HSE06@PBE predicts that orthorhombic Mg₃PAs [Pmm2, No. 25] (under biaxial strain of +2% in the (001) plane) has a computed band gap of 1.85 eV.
PBEsol predicts that orthorhombic Pt₃Zn₃Bi₂ [Pmm2, No. 25] has a density of 13.73 g/cm³, a mean distance to the nearest neighbour of 2.625 Å, a lattice constant a of 4.958 Å, a lattice constant b of 6.447 Å, a lattice constant c of 4.540 Å and a mean distance from the Bi site to its 12 nearest neighbours of 2.990 Å.